Compound & Space group & Case & Theory & Remark & Result \\
\hline
KAgRuCl6 & P312 & neutral K self-interstitial (K_{i}), 27-atom supercell & CAM-B3LYP & - & calculated HOMO-LUMO gap 1.596 eV; total spin magnetic moment of the cell 5 Bohr magnetons; maximum local spin moment 1.278 Bohr magnetons \\
Sc2Rh5AlB2 & P4/mbm & neutral Rh-site vacancy (VRh) (4-fold site), 40-atom supercell & HSE06 & - & calculated HOMO-LUMO gap 0.000 eV \\
RbIrPoO6 & P312 & neutral Po self-interstitial (Po_{i}), 27-atom supercell & LDA & - & calculated HOMO-LUMO gap 0.089 eV \\
SnGe4Si7 & P3m1 & neutral Sn self-interstitial (Sn_{i}), 36-atom supercell & r2SCAN & - & calculated HOMO-LUMO gap 0.000 eV \\
Ga7P3AsSb3 & P1 & neutral Ga vacancy (site 2 of 7), 42-atom cell & HSE06 & - & calculated HOMO-LUMO gap 0.000 eV; maximum local spin moment 0.079 Bohr magnetons \\
MgNi4O8 & R-3m & Cl atom occupying an O lattice site (ClO) (3-fold site), on 1 of 16 sublattice sites & optPBE-vdW & not the ground state & calculated HOMO-LUMO gap 0.000 eV \\
Ca6Si2O & P21/c & Sr substituting for Ca (site 1 of 3), 1 in 24 & PBEsol & - & calculated HOMO-LUMO gap 0.164 eV \\
vysotskite (PdS) & P42/m & Na substituting for Pd (site 1 of 3), 12.5% Na & HSE06 & - & calculated HOMO-LUMO gap 0.000 eV; total spin magnetic moment of the cell 0.998 Bohr magnetons; maximum local spin moment 0.238 Bohr magnetons \\
γ-tungsten trioxide & - & Ti atom occupying a W lattice site (TiW) (site 2 of 2), on 1 of 8 sublattice sites & DD-PBE0 & - & calculated HOMO-LUMO gap 1.988 eV; total spin magnetic moment of the cell 2 Bohr magnetons; maximum local spin moment 0.682 Bohr magnetons \\
Ga2Al6As5Sb3 & Cm & neutral Ga-site vacancy (VGa) (next to 2 As and 2 Sb), 32-atom supercell & HSE06 & - & calculated HOMO-LUMO gap 0.000 eV \\
Ge2As2Te5 & P-3m1 & Ag atom occupying a Te lattice site (AgTe) (next to 3 As), on 1 of 20 sublattice sites & LAK & - & calculated HOMO-LUMO gap 0.000 eV \\
GaAlPSb & P-4m2 & neutral P-on-Ga antisite, 32-atom cell & r2SCAN & - & calculated HOMO-LUMO gap 0.000 eV \\
stannite Cu2HgSnSe4 & I-42m & B substituting for Sn, 1 in 4 & PBEsol & - & calculated HOMO-LUMO gap 0.000 eV \\
Ag2ZnSnTe4 & I-42m & Sb substituting for Sn, 1 in 4 & BEEF-vdW & - & calculated HOMO-LUMO gap 0.000 eV \\
PbSn3Se4 & Cmmm & - & PBEsol & - & calculated HOMO-LUMO gap 0.000 eV \\
Al7N2As5 & Cm & Si atom occupying an As lattice site (SiAs) (site 3 of 3), on 1 of 10 sublattice sites & SCAN+rVV10 & - & calculated HOMO-LUMO gap 0.000 eV \\